Calculated properties

At the r2SCAN molecular dynamics level, one impact of a neutral 25 eV Ne atom on initially bare Si(100), with buckled dimers (p(2×2)), after adding 13.5 F per nm² (incident along the normal, on a line that passes 0.72 Å from F 1.0 Å above the top and 1.81 Å from Si 0.2 Å below the top, slab at 0 K) (remark: not checked against measurements; one trajectory, not a mean) shows a kinetic energy of the scattered Ne of 2.54 eV, a final-to-initial energy ratio of scattered Ne of 10.1 %, an exit angle of the scattered Ne from the surface normal of 28 degrees and a change in flight direction of the Ne projectile on reflection of 152 degrees.